Within r2SCAN, ZrSiC2 [#186] (-2.25% uniaxial strain along [0001]) is found to have a minimum optical phonon frequency ω_min at the Γ point (imaginary modes negative) of 29.94 cm-1, an average high-frequency dielectric constant of 11.95 and a mean long-wavelength refractive index of 3.457. Sb2Se2Te [#166] (+2% biaxial strain in the (0001) plane, other dimensions held) was studied in PBE+D3(BJ), where its minimum optical phonon frequency ω_min at the Γ point (imaginary modes negative) equals 55.08 cm-1. Within revPBE+D3(BJ), Cd2HgSSe2 [#119] is found to have a minimum optical phonon frequency ω_min at the Γ point (imaginary modes negative) of 16.90 cm-1. Within PBE, L10 NiFe (-0.5% biaxial strain in the (001) plane) is found to have a minimum optical phonon frequency ω_min at the Γ point (imaginary modes negative) of 203.2 cm-1. Within revPBE+D3(BJ), InAlPAs [#156] is found to have a minimum optical phonon frequency ω_min at the Γ point (imaginary modes negative) of 58.03 cm-1. alpha-quartz SiO2 [P3221] was studied in BKS (force field), where its minimum optical phonon frequency ω_min at the Γ point (imaginary modes negative) equals 169.7 cm-1. Within PET-OMat-S (machine-learned potential), Ge5Si7 [#156] is found to have a minimum optical phonon frequency ω_min at the Γ point (imaginary modes negative) of 48.56 cm-1. Within PBE, GaBNP [#156] (at 10 GPa) is found to have a minimum optical phonon frequency ω_min at the Γ point (imaginary modes negative) of 154.0 cm-1. Within PET-OMAD-S (machine-learned potential), Cd2ZnSeTe2 [#156] (+1.5% biaxial strain in the (0001) plane) is found to have a minimum optical phonon frequency ω_min at the Γ point (imaginary modes negative) of 29.85 cm-1. AgNaO [#129] was studied in PBE, where its minimum optical phonon frequency ω_min at the Γ point (imaginary modes negative) equals -138.9 cm-1. Sn2SSe [#166] (-1% biaxial strain in the (10-10) plane) was studied in PBE, where its minimum optical phonon frequency ω_min at the Γ point (imaginary modes negative) equals -47.04 cm-1. Within PBEsol, Ga3AlAs4 [#8] (-0.5% biaxial strain in the (001) plane) is found to have a minimum optical phonon frequency ω_min at the Γ point (imaginary modes negative) of 58.50 cm-1. Within PBEsol, CdHgZn2S4 [P3m1] (+2.4% biaxial strain in the (0001) plane, other dimensions held) is found to have a minimum optical phonon frequency ω_min at the Γ point (imaginary modes negative) of 29.31 cm-1. Within MEAM (force field), Pt3Cu [#47] (at 5 GPa) is found to have a minimum optical phonon frequency ω_min at the Γ point (imaginary modes negative) of 91.58 cm-1. PdNiSi [#194] was studied in revPBE, where its minimum optical phonon frequency ω_min at the Γ point (imaginary modes negative) equals -59.39 cm-1. LuSc3AlN5 [#160] was studied in MACE-MPA-0 (machine-learned potential), where its minimum optical phonon frequency ω_min at the Γ point (imaginary modes negative) equals 105.8 cm-1.